DFT results

InGaZnO<sub>4</sub> in the amorphous state, O atom (bonded to 2 In and 2 Zn; 3.88 Å from the defect) at an O vacancy (charge +2; the missing O was bonded to 1 In, 1 Ga and 1 Zn; nearest metals Ga at 2.3 Å, In at 2.5 Å, Zn at 2.7 Å, Ga at 2.7 Å and Ga at 3.2 Å); DFT (r2SCAN) (remark: such values missed their lab check; a learned potential made the glass); electric quadrupole coupling constant C_Q of the O-17 nucleus: -1.68 MHz; quadrupolar asymmetry parameter η<sub>Q</sub>: 0.75